First-principles data

Within rev-vdW-DF2//r2SCAN+rVV10, the reaction [C2H5O]* + Hf(OtBu)4 → OtBu* + [C2H5O]Hf(OtBu)3 (Hf(OtBu)4 = tetrakis(tert-butoxo)hafnium) at a full inhibitor layer of ethanol (bound by EtOH → C2H5O* + ½ H2; 6.7 per nm²) on bare (110) face of tungsten (supercell area of 1.48 nm²) (remark: not checked against measurements; from a constrained structure, not a true saddle) is found to have a transition-state level, with the zero of energy at the separated reactants of 4.97 eV and an activation energy Ea referenced to the adsorbed state of 5.66 eV.